| compound | case | method | remark | Zn-O bond length of the newly formed bond in the product [angstrom] |
|---|---|---|---|---|
| hydroxylated wurtzite ZnO(0001), with 5.6 bridging OH per nm² | reaction OH* + HCOOH → O2CH* + H2O (surface group's replacement), 1.08 nm² cell | r²SCAN+rVV10 | the polar slab has an unscreened field; the product isn't quite the equation's | 1.99 |